Calculated properties

Q: What does PBE0, of the electrons alone, at long wavelengths give for trigonal BaZrTeO₆ [P312, No. 149]?
A: The linear birefringence is 0.166 and the refractive index is 1.786.

Task: estimate the evGW0 result for tetragonal BC₂P [I-42d, No. 122].
Answer: calculated E_gap 2.81 eV

Task: estimate the r²SCAN+rVV10 result for hexagonal ScS [P6₃/mmc, No. 194].
Answer: net spin moment 0.00 μB per atom

Q: What does r2SCAN meta-GGA give for LaPaO4 [I41/amd]?
A: The r2SCAN electronic dielectric constant is 5.17.

Task: estimate the DFT (PBEsol) result for the (21-30) surface of BaHg5 [P6/mmm].
Answer: vacuum work function 3.71 eV

Q: What does r2SCAN meta-GGA give for tetragonal TiRu₂O₆ [P4₂/mnm, No. 136]?
A: The net spin moment is 0.00 μB per atom.

Q: What does r²SCAN's bands fitted to HSE06's (with spin-orbit coupling) give for monoclinic Bi₂In₄S₉ [P2₁/m, No. 11]?
A: The electronic band gap used (HSE06 hybrid functional, spin-orbit effects included) is 2.17 eV.

Q: What does HSE06 hybrid DFT give for tetragonal LiIn₂AsSe₂ [I-4m2, No. 119]?
A: The calculated minimum direct band gap is 1.42 eV.